| crystal | symmetry | case | functional | remark | result |
|---|---|---|---|---|---|
| WMoGe2Si2 | C2/m, no. 12 | (100) slab, 16.0-Å-thick slab | WC | - | electronic density of states near the Fermi level (within about 0.2 eV) 0.430 states/eV per atom |
| AuCu | - | (110)-oriented film, thickness ≈ 10 Å | PBE | doubtful | electronic density of states near the Fermi level (within about 0.2 eV) 0.298 states/eV per atom |
| Cu | Fm-3m | (111) surface, 4.2 Å film | PBE | - | electronic density of states near the Fermi level (within about 0.2 eV) 0.348 states/eV per atom |
| CsCl-type CeTe | - | (110) slab, 8.0-Å-thick slab | LDA | - | electronic density of states near the Fermi level (within about 0.2 eV) 4.309 states/eV per atom; degree of spin polarisation around E_F 78.78 %; largest local magnetic moment (spin contribution) 1.106 μB |